Within r²SCAN on r²SCAN+rVV10 geometries, an isolated slab with 6 metal-atom layers built from bulk P42/nmc ZrO2 in the (110) orientation (indexed on a 3.6 × 3.6 × 5.2 Å cell, with 1 HCl taken up on each face per 26 Å² cell) (remark: not checked against measurements) is found to have an energy of the uncleaved crystal above the bulk monoclinic phase (space group P21/c) of 79.8 meV per cation. a free-standing (101) film of 12 cation layers cut from polar orthorhombic (Pca21) Hf0.5Zr0.5O2 (polar axis c, Hf and Zr in alternate planes, bare) was studied in LDA on r²SCAN+rVV10 geometries (remark: not checked against measurements), where its energy of the uncleaved crystal above the bulk monoclinic phase (space group P21/c) equals 43.3 meV per cation. an isolated slab with 7 metal-atom layers built from bulk P42/nmc HfO2 in the (112) orientation (indexed on a 3.6 × 3.6 × 5.2 Å cell, bare) was studied in LDA on r²SCAN+rVV10 geometries (remark: not checked against measurements), where its energy of the uncleaved crystal above the bulk monoclinic phase (space group P21/c) equals 114.6 meV per cation.